DFT results

## ThReB4 (Cmmm)
DFT-r2SCAN results
absolute value of eQV_zz/h at the rhenium nucleus: 131 MHz
frequency of the uppermost Re NQR line: 35.3 MHz

## Tl3(CO3)F (P63/m)
DFT-r2SCAN results
absolute value of eQV_zz/h at the oxygen nucleus: 6.82 MHz
frequency of the uppermost O NQR line: 1.85 MHz
F-site Vzz: -1.75 ×10²¹ V/m²
fluorine electric field gradient (EFG) asymmetry parameter: 0.00

## VGe2 (vanadium digermanide) (P6222)
DFT-r2SCAN results
absolute value of eQV_zz/h at the germanium nucleus: 32.8 MHz
frequency of the uppermost Ge NQR line: 5.30 MHz

## Rb2LiAl3H12 (R-3m)
DFT-r2SCAN results
absolute value of eQV_zz/h at the lithium nucleus: 0.0082 MHz
frequency of the uppermost Li NQR line: 0.0041 MHz
Al-site Vzz: -3.35 ×10²¹ V/m²
aluminum electric field gradient (EFG) asymmetry parameter: 0.23
absolute value of eQV_zz/h at the aluminum nucleus: 11.9 MHz
frequency of the uppermost Al NQR line: 3.52 MHz

## Sc2CuSb (Amm2)
DFT-r2SCAN results
absolute value of eQV_zz/h at the antimony nucleus: 83.2 MHz
frequency of the uppermost Sb NQR line: 23.7 MHz

## NiRh2Zn (I-4m2)
DFT-r2SCAN results
absolute value of eQV_zz/h at the zinc nucleus: 4.63 MHz
frequency of the uppermost Zn NQR line: 1.39 MHz

## Li2FeV(PO4)2(OH)2 (P-1)
r2SCAN+U results
absolute value of eQV_zz/h at the hydrogen nucleus: 0.246 MHz
frequency of the uppermost H NQR line: 0.188 MHz
P-site Vzz: -0.92 ×10²¹ V/m²
phosphorus electric field gradient (EFG) asymmetry parameter: 0.24

## CsBa2PuO5 (Immm)
r2SCAN+U results
absolute value of eQV_zz/h at the barium nucleus: 52.3 MHz
frequency of the uppermost Ba NQR line: 26.9 MHz

## Rb2ZrI4Br2 (I4/mmm)
r2SCAN+rVV10 results
absolute value of eQV_zz/h at the zirconium nucleus: 27.1 MHz
frequency of the uppermost Zr NQR line: 8.12 MHz
I-site Vzz: 18.5 ×10²¹ V/m²
iodine electric field gradient (EFG) asymmetry parameter: 0.31
absolute value of eQV_zz/h at the iodine nucleus: 308 MHz
frequency of the uppermost I NQR line: 90.8 MHz

## CaYGa2Al2 (P-3m1)
DFT-r2SCAN results
absolute value of eQV_zz/h at the aluminum nucleus: 4.44 MHz
frequency of the uppermost Al NQR line: 1.33 MHz

## cubic indium digermanate
DFT-r2SCAN results
absolute value of eQV_zz/h at the germanium nucleus: 8.62 MHz
frequency of the uppermost Ge NQR line: 1.44 MHz

## KInCl2F2 (P4/mmm)
DFT-r2SCAN results
absolute value of eQV_zz/h at the indium nucleus: 44.1 MHz
frequency of the uppermost In NQR line: 7.36 MHz
Cl-site Vzz: 10.5 ×10²¹ V/m²
chlorine electric field gradient (EFG) asymmetry parameter: 0.00
absolute value of eQV_zz/h at the chlorine nucleus: 20.8 MHz
frequency of the uppermost Cl NQR line: 10.4 MHz